{"formula": "Si dangling bond with two Si and one O back bonds near the Si(001)/HfSiO4 interface", "case": "0.6 Å into the Si from interface 2, the lower (001) face of Si against HfSiO4", "xc": "HSE06", "remark": "one site in one model; this method failed its lab check; includes rebonding", "vertical level above valence band of Si (charge +1 to 0) [eV]": 0.85, "relaxation energy after the vertical transition (charge +1 to 0) [eV]": 0.48, "vertical level above valence band of Si (charge 0 to +1) [eV]": -0.15, "relaxation energy after the vertical transition (charge 0 to +1) [eV]": 0.52, "mass-weighted displacement ΔQ between the charge states (+1/0) [amu^½ Å]": 3.3}
{"formula": "near-interfacial H_i defect in the SiO2-on-Si(001) structure (model #2)", "case": "0.4 Å into the Si from interface 2, bonded to 2 Si at charge +1, bonded to 1 Si at charge -1", "xc": "HSE06", "remark": "one site in one model; a metastable level; this method missed its lab check; includes rebonding", "vertical level above valence band of Si (charge 0 to -1) [eV]": 1.15, "relaxation energy after the vertical transition (charge 0 to -1) [eV]": 0.36, "vertical level above valence band of Si (charge -1 to 0) [eV]": 0.36, "relaxation energy after the vertical transition (charge -1 to 0) [eV]": 0.43, "mass-weighted displacement ΔQ between the charge states (0/-1) [amu^½ Å]": 2.4}